Crystal; Space group; Theory; Formation energy [eV/atom]; experiment
CdMgTe2; I-42d, tetragonal; r2SCAN; -0.81; -
LiB4; I41/amd; r2SCAN; 0.03; -
Hf23BiO48; Cm, monoclinic; r2SCAN; -3.63; -
LaNi2Ir3; Amm2; r2SCAN; -0.36; -
Ni4La3Ca; P3m1, trigonal; r2SCAN; -0.21; -
GaKO2; Pbca, orthorhombic; HSE06; -1.91; -
Mo8SnMg23N32; Cm, monoclinic; r2SCANh; -0.93; -
Nb2Ta3O11BrF; P1, triclinic; r2SCAN+D4; -2.88; -
Al5Ga2Te10; R3, rhombohedral; r2SCAN+rVV10; -0.48; -
HfRaO3; Pm-3m, cubic; r2SCAN; -3.57; -
Ta2C; P3m1; r2SCAN; -0.66; Ta2C (P-3m1): formation enthalpy -47.2 kcal/mol (298 K)
Ba2NiPt2; P-3m1; r2SCAN; -0.49; -